DFT results

r2SCAN-D4/SMD//B3LYP-D4 with 12 explicit outer waters gives the aqueous-phase ligand exchange between [AsCl3(H2O)] and Cl⁻ yielding [AsCl4]⁻ + H2O (remark: the same calculation in ωB97M-V/SMD missed its lab check; the method's mean absolute error on like measurements is 1.9 log units; a species often fell apart among outer waters) a base-10 logarithm of the binding constant K at 25 °C of -2.7.
HSE06 on r2SCAN geometries predicts that an O atom (bonded to 1 In, 1 Ga and 1 Zn; 2.54 Å from the defect) at an O vacancy (charge 0; the missing O was bonded to 1 Ga and 2 Zn; nearest metals Zn at 1.6 Å, Ga at 1.7 Å, Zn at 1.8 Å, Zn at 2.7 Å and Zn at 3.3 Å) in a-InGaZnO4 (remark: such values missed their lab check; a learned potential made the glass) has a NQCC C_Q for ¹⁷O of 4.55 MHz.